Computed values

| compound | system | method | remark | result |
|---|---|---|---|---|
| single gas-phase pair of neutral Zn and Hg atoms | lowest electronic state found, relative to the separate atoms | scalar-relativistic PBE0 | not checked against measurements | interaction energy (0.8 Å apart) 503.8 eV; interaction energy (0.9 Å apart) 312.0 eV; interaction energy (1 Å apart) 198.6 eV; interaction energy (1.1 Å apart) 128.2 eV; interaction energy (1.2 Å apart) 82.58 eV; interaction energy (1.3 Å apart) 53.59 eV |
| isolated neutral Ag–Ag atom pair | lowest electronic state found, relative to the separate atoms | scalar-relativistic LDA | not checked against measurements | interaction energy (1.4 Å apart) 41.56 eV; interaction energy (1.5 Å apart) 26.01 eV; interaction energy (1.6 Å apart) 15.72 eV; interaction energy (1.8 Å apart) 4.581 eV; interaction energy (2 Å apart) -0.022 eV; interaction energy (2.2 Å apart) -1.765 eV |
| an isolated pair of neutral Be and Hg atoms | lowest electronic state found, relative to the separate atoms | scalar-relativistic MP2 | not checked against measurements | interaction energy (1.1 Å apart) 31.77 eV; interaction energy (1.2 Å apart) 21.34 eV; interaction energy (1.3 Å apart) 14.54 eV; interaction energy (1.4 Å apart) 9.953 eV; interaction energy (1.5 Å apart) 6.803 eV; interaction energy (1.6 Å apart) 4.634 eV |
| single gas-phase pair of neutral Cl and Ba atoms | lowest electronic state found, relative to the separate atoms | scalar-relativistic Hartree-Fock | not checked against measurements | interaction energy (1.2 Å apart) 88.37 eV; interaction energy (1.3 Å apart) 61.30 eV; interaction energy (1.4 Å apart) 42.44 eV; interaction energy (1.5 Å apart) 28.97 eV; interaction energy (1.6 Å apart) 19.52 eV; interaction energy (1.8 Å apart) 7.832 eV |
| an isolated pair of neutral He and Tc atoms | lowest electronic state found, relative to the separate atoms | scalar-relativistic LDA | not checked against measurements | interaction energy (0.7 Å apart) 68.28 eV; interaction energy (0.8 Å apart) 41.34 eV; interaction energy (0.9 Å apart) 25.29 eV; interaction energy (1 Å apart) 15.37 eV; interaction energy (1.1 Å apart) 9.209 eV; interaction energy (1.2 Å apart) 5.431 eV |
| single gas-phase pair of neutral Na and Kr atoms | lowest electronic state found, relative to the separate atoms | scalar-relativistic CCSD(T) | not checked against measurements | interaction energy (1.1 Å apart) 53.69 eV; interaction energy (1.2 Å apart) 38.72 eV; interaction energy (1.3 Å apart) 28.02 eV; interaction energy (1.4 Å apart) 20.12 eV; interaction energy (1.5 Å apart) 14.29 eV; interaction energy (1.6 Å apart) 10.07 eV |
| single gas-phase pair of neutral Sc and Cr atoms | lowest electronic state found, relative to the separate atoms | scalar-relativistic MP2 | not checked against measurements | interaction energy (0.25 Å apart) 5960.5 eV; interaction energy (0.3 Å apart) 3864.0 eV; interaction energy (0.35 Å apart) 2587.1 eV; interaction energy (0.4 Å apart) 1799.0 eV; interaction energy (0.45 Å apart) 1299.4 eV; interaction energy (0.5 Å apart) 968.4 eV |
| single gas-phase pair of neutral V and Ir atoms | lowest electronic state found, relative to the separate atoms | scalar-relativistic MP2 | not checked against measurements; lacks spin-orbit coupling, which matters here | interaction energy (1 Å apart) 129.1 eV; interaction energy (1.1 Å apart) 74.20 eV; interaction energy (1.2 Å apart) 40.99 eV |
| single gas-phase pair of neutral Ag and Au atoms | lowest electronic state found, relative to the separate atoms | scalar-relativistic PBE0 | not checked against measurements | interaction energy (0.4 Å apart) 8228.0 eV; interaction energy (0.45 Å apart) 5722.6 eV; interaction energy (0.5 Å apart) 4103.7 eV; interaction energy (0.6 Å apart) 2262.4 eV; interaction energy (0.7 Å apart) 1300.1 eV; interaction energy (0.8 Å apart) 763.0 eV |
| single gas-phase pair of neutral C and Xe atoms | lowest electronic state found, relative to the separate atoms | scalar-relativistic MP2 | not checked against measurements | interaction energy (1.6 Å apart) 4.882 eV; interaction energy (1.8 Å apart) 1.907 eV; interaction energy (2 Å apart) 0.706 eV; interaction energy (2.2 Å apart) 0.230 eV; interaction energy (2.4 Å apart) 0.040 eV |
| single gas-phase pair of neutral Ti and Bi atoms | lowest electronic state found, relative to the separate atoms | scalar-relativistic r²SCAN | not checked against measurements; r2SCAN's free Ti atom has a configuration that isn't the lowest in CCSD(T); lacks spin-orbit coupling, which matters here | interaction energy (1.1 Å apart) 134.9 eV; interaction energy (1.2 Å apart) 91.29 eV; interaction energy (1.3 Å apart) 61.14 eV; interaction energy (1.4 Å apart) 40.95 eV; interaction energy (1.5 Å apart) 27.54 eV; interaction energy (1.6 Å apart) 18.09 eV |
| single gas-phase pair of neutral K and Hg atoms | lowest electronic state found, relative to the separate atoms | scalar-relativistic MP2 | not checked against measurements | interaction energy (1.6 Å apart) 18.39 eV; interaction energy (1.8 Å apart) 9.865 eV; interaction energy (2 Å apart) 5.471 eV; interaction energy (2.2 Å apart) 2.994 eV; interaction energy (2.4 Å apart) 1.611 eV; interaction energy (2.6 Å apart) 0.836 eV |
| single gas-phase pair of neutral Pd and Tl atoms | lowest electronic state found, relative to the separate atoms | scalar-relativistic r²SCAN | not checked against measurements | interaction energy (0.4 Å apart) 8281.3 eV; interaction energy (0.45 Å apart) 5778.1 eV; interaction energy (0.5 Å apart) 4159.3 eV; interaction energy (0.6 Å apart) 2313.0 eV; interaction energy (0.7 Å apart) 1336.3 eV; interaction energy (0.8 Å apart) 789.5 eV |
| an isolated pair of neutral Ti and Fe atoms | lowest electronic state found, relative to the separate atoms | scalar-relativistic MP2 | not checked against measurements; less sure, as one determinant describes the pair poorly; far from CCSD(T), as second order isn't enough | interaction energy (1.3 Å apart) -3.220 eV; interaction energy (1.4 Å apart) -7.966 eV; interaction energy (1.5 Å apart) -8.295 eV |
| single gas-phase pair of neutral Sc and Cs atoms | lowest electronic state found, relative to the separate atoms | scalar-relativistic LDA | not checked against measurements | interaction energy (0.25 Å apart) 11556.2 eV; interaction energy (0.3 Å apart) 7434.5 eV; interaction energy (0.35 Å apart) 5021.4 eV; interaction energy (0.4 Å apart) 3536.9 eV; interaction energy (0.45 Å apart) 2579.0 eV; interaction energy (0.5 Å apart) 1910.8 eV |
| an isolated pair of neutral Li and Cr atoms | lowest electronic state found, relative to the separate atoms | scalar-relativistic LDA | not checked against measurements | interaction energy (2.2 Å apart) -1.022 eV |
| an isolated pair of neutral Zr and Sn atoms | lowest electronic state found, relative to the separate atoms | scalar-relativistic r²SCAN | not checked against measurements | interaction energy (0.7 Å apart) 992.1 eV; interaction energy (0.8 Å apart) 590.2 eV; interaction energy (0.9 Å apart) 364.1 eV; interaction energy (1 Å apart) 234.3 eV |
| single gas-phase pair of neutral H and Pb atoms | lowest electronic state found, relative to the separate atoms | scalar-relativistic LDA | not checked against measurements; lacks spin-orbit coupling, which matters here | interaction energy (0.45 Å apart) 199.1 eV; interaction energy (0.5 Å apart) 146.7 eV; interaction energy (0.6 Å apart) 83.21 eV; interaction energy (0.7 Å apart) 49.44 eV; interaction energy (0.8 Å apart) 30.11 eV; interaction energy (0.9 Å apart) 18.14 eV |
| single gas-phase pair of neutral Rh and Bi atoms | lowest electronic state found, relative to the separate atoms | scalar-relativistic LDA | not checked against measurements; lacks spin-orbit coupling, which matters here | interaction energy (1.2 Å apart) 130.5 eV; interaction energy (1.3 Å apart) 83.77 eV; interaction energy (1.4 Å apart) 53.10 eV; interaction energy (1.5 Å apart) 32.55 eV; interaction energy (1.6 Å apart) 18.79 eV; interaction energy (1.8 Å apart) 4.106 eV |
| an isolated pair of neutral K and Zr atoms | lowest electronic state found, relative to the separate atoms | scalar-relativistic PBE0 | not checked against measurements | interaction energy (0.25 Å apart) 8203.3 eV; interaction energy (0.3 Å apart) 5400.3 eV; interaction energy (0.35 Å apart) 3768.8 eV; interaction energy (0.4 Å apart) 2633.2 eV; interaction energy (0.45 Å apart) 1871.5 eV; interaction energy (0.5 Å apart) 1373.9 eV |
| single gas-phase pair of neutral N and Na atoms | lowest electronic state found, relative to the separate atoms | scalar-relativistic Hartree-Fock | not checked against measurements | interaction energy (0.3 Å apart) 848.5 eV; interaction energy (0.35 Å apart) 594.8 eV; interaction energy (0.4 Å apart) 423.3 eV; interaction energy (0.45 Å apart) 305.8 eV; interaction energy (0.5 Å apart) 224.3 eV; interaction energy (0.6 Å apart) 125.7 eV |
| single gas-phase pair of neutral K and Ag atoms | lowest electronic state found, relative to the separate atoms | scalar-relativistic CCSD(T) | not checked against measurements | interaction energy (0.7 Å apart) 544.7 eV; interaction energy (0.8 Å apart) 321.3 eV; interaction energy (0.9 Å apart) 196.9 eV; interaction energy (1 Å apart) 125.6 eV; interaction energy (1.1 Å apart) 82.36 eV; interaction energy (1.2 Å apart) 54.78 eV |
| single gas-phase pair of neutral Al and Mo atoms | lowest electronic state found, relative to the separate atoms | scalar-relativistic r²SCAN | not checked against measurements | interaction energy (1.8 Å apart) 2.621 eV; interaction energy (2 Å apart) 0.427 eV; interaction energy (2.2 Å apart) -0.720 eV; interaction energy (2.4 Å apart) -1.108 eV |
| an isolated pair of neutral Sr and Tl atoms | lowest electronic state found, relative to the separate atoms | scalar-relativistic r²SCAN | not checked against measurements | interaction energy (0.35 Å apart) 10437.1 eV; interaction energy (0.4 Å apart) 7202.1 eV; interaction energy (0.45 Å apart) 5058.4 eV; interaction energy (0.5 Å apart) 3604.9 eV; interaction energy (0.6 Å apart) 1969.5 eV; interaction energy (0.7 Å apart) 1159.0 eV |
| single gas-phase pair of neutral Cl and Ni atoms | lowest electronic state found, relative to the separate atoms | scalar-relativistic MP2 | not checked against measurements | interaction energy (1.8 Å apart) -3.461 eV |
| isolated neutral Cu–Cu atom pair | lowest electronic state found, relative to the separate atoms | scalar-relativistic CCSD(T) | not checked against measurements | interaction energy (0.9 Å apart) 146.1 eV; interaction energy (1 Å apart) 88.63 eV; interaction energy (1.1 Å apart) 54.40 eV; interaction energy (1.4 Å apart) 11.27 eV; interaction energy (1.5 Å apart) 6.023 eV; interaction energy (1.6 Å apart) 2.735 eV |
| single gas-phase pair of neutral N and Mn atoms | lowest electronic state found, relative to the separate atoms | scalar-relativistic Hartree-Fock | not checked against measurements | interaction energy (0.125 Å apart) 8690.0 eV; interaction energy (0.15 Å apart) 6335.9 eV; interaction energy (0.2 Å apart) 3634.1 eV; interaction energy (0.25 Å apart) 2244.3 eV; interaction energy (0.3 Å apart) 1477.2 eV; interaction energy (0.35 Å apart) 1025.9 eV |
| single gas-phase pair of neutral S and V atoms | lowest electronic state found, relative to the separate atoms | scalar-relativistic Hartree-Fock | not checked against measurements | interaction energy (0.2 Å apart) 7161.4 eV; interaction energy (0.25 Å apart) 4604.5 eV; interaction energy (0.3 Å apart) 3051.1 eV; interaction energy (0.35 Å apart) 2075.1 eV; interaction energy (0.4 Å apart) 1464.5 eV; interaction energy (0.45 Å apart) 1070.2 eV |
| single gas-phase pair of neutral Si and Br atoms | lowest electronic state found, relative to the separate atoms | scalar-relativistic MP2 | not checked against measurements | interaction energy (0.2 Å apart) 9277.6 eV; interaction energy (0.25 Å apart) 5783.3 eV; interaction energy (0.3 Å apart) 3757.1 eV; interaction energy (0.35 Å apart) 2554.1 eV; interaction energy (0.4 Å apart) 1814.8 eV; interaction energy (0.45 Å apart) 1339.6 eV |
| single gas-phase pair of neutral Mg and Se atoms | lowest electronic state found, relative to the separate atoms | scalar-relativistic MP2 | not checked against measurements | interaction energy (0.5 Å apart) 831.1 eV; interaction energy (0.6 Å apart) 485.5 eV; interaction energy (0.7 Å apart) 282.3 eV; interaction energy (0.8 Å apart) 167.9 eV; interaction energy (0.9 Å apart) 104.2 eV; interaction energy (1 Å apart) 67.53 eV |
| single gas-phase pair of neutral Li and W atoms | lowest electronic state found, relative to the separate atoms | scalar-relativistic r²SCAN | not checked against measurements | interaction energy (0.4 Å apart) 696.8 eV; interaction energy (0.45 Å apart) 499.9 eV; interaction energy (0.5 Å apart) 365.3 eV; interaction energy (0.6 Å apart) 205.8 eV |
| an isolated pair of neutral O and Fe atoms | lowest electronic state found, relative to the separate atoms | scalar-relativistic CCSD(T) | not checked against measurements | interaction energy (0.125 Å apart) 10139.5 eV; interaction energy (0.15 Å apart) 7351.2 eV; interaction energy (0.2 Å apart) 4179.3 eV; interaction energy (0.25 Å apart) 2579.7 eV; interaction energy (0.3 Å apart) 1707.4 eV; interaction energy (0.35 Å apart) 1190.4 eV |